According to r2SCAN and r2SCAN+rVV10, defect chalcopyrite Al2CdTe4 has a refractive index n_⊥ for polarisation normal to c of 2.681 and a refractive index n_c (E ∥ c) of 2.671.